Task: estimate the r2SCAN result for W2Ga2Al7 [C2/m].
Answer: avg. Im ε_inter for λ from 800 to 2500 nm 21

Q: What does r²SCAN+rVV10 give for KNaTl2Br8 [I-4]?
A: The CBM effective mass is 0.47 m₀.

Task: estimate the r2SCAN result for Pd9CuAl2 [P4/mmm].
Answer: perceptual lightness L* 84, colour parameter a* -1, CIELAB b* (+ yellow, − blue) 5 and chroma (C*ab) 6

Task: estimate the r2SCAN result for Ta5Mn4P4 [I4/m].
Answer: shortest Mn–P distance 2.29 Å and shortest Ta–P distance 2.57 Å

Task: estimate the r2SCAN result for RuPd2Pt9 [P4/mmm].
Answer: closest Pt–Pt contact distance 2.75 Å, shortest Ru–Pt distance 2.75 Å and shortest Pd–Pt distance 2.77 Å

Q: What does r2SCAN give for BaMg6Sn4 [P-6m2]?
A: The Drude plasma frequency is 3.06 eV, the root-mean-square Fermi velocity is 6.64 ×10⁵ m/s, the ρλ is 36.1 ×10⁻¹⁶ Ω m², the ħω_p,min is 1.61 eV, the max. plasma freq. is 3.57 eV and the ρλ product along the best axis is 26.8 ×10⁻¹⁶ Ω m².

Task: estimate the r²SCAN+U result for FePd2F8 [C2/m].
Answer: average Fe Bader charge 2.16 e, average Pd Bader charge 1.44 e and average F Bader charge -0.63 e

Task: estimate the r²SCAN+rVV10 result for C6H2Cl4InN2S4 [Cmcm].
Answer: electron effective mass along the c axis 2.1 m₀, effective electron mass in the a direction 2.4 m₀ and effective mass of electrons along the crystallographic b axis 11 m₀

Task: estimate the r2SCAN result for Zr8C2O [C2/m].
Answer: imaginary part of the interband dielectric function at 0.5 eV 70, imaginary part of the interband dielectric function at 0.75 eV 43, imaginary part of the interband dielectric function at 1 eV 30, imaginary part of the interband dielectric function at 1.25 eV 23, imaginary part of the interband dielectric function at 1.5 eV 23 and imaginary part of the interband dielectric function at 2 eV 18

Q: What does r2SCAN give for Ta2Rh9Zn [P4/mmm]?
A: The wavelength of the dip in reflectivity is 490 nm and the reflectance at the dip is 56 %.

Q: What does r2SCAN give for BaPbCr2O8 [C2/m]?
A: The effective mass of electrons along the crystallographic b axis is 1.4 m₀, the me* at 15° from a is 2.1 m₀ and the effective electron mass at 15° to the ab-plane normal is 6.7 m₀.

Task: estimate the r2SCAN result for Sc3NiIr2 [Cmmm].
Answer: Fermi-level density of states g(EF) in the presence of SOC 0.45 per eV per atom and E_coh (SOC) 5.79 eV per atom